Simulation summary

| Compound | Space group | experiment | Theory | Remark | E_form [eV atom⁻¹] |
|---|---|---|---|---|---|
| In2WBr6 | Fm-3m | - | MACE-MPA-0 (machine-learned potential) | - | -0.73 |
| UO3 | P6/mmm | UO3 (phase not stated): formation enthalpy -291.6 kcal/mol (298 K) | PBEsol | - | -2.98 |
| trigonal Co7 Cu1 Mo1 Ta3 | No. 156 | - | PET-OMat-S (machine-learned potential) | - | -0.12 |
| trigonal ordered HgSn₂Se₂.₅Te₀.₅ | No. 156 | - | WC | doubtful: it includes the strain energy of another functional's geometry | -0.38 |
| Ag4In3 | I4/mmm | - | r2SCAN+rVV10 | doubtful: it includes the strain energy of another functional's geometry | -0.02 |
| orthorhombic O5 Sb1 Ta1 | No. 26 | - | r2SCAN | - | -2.26 |
| ThSi2-type yttrium disilicide | - | - | r2SCAN+SOC | - | -0.58 |
| Y5CoHg4 | P4/mmm | - | PBEsol | - | -0.50 |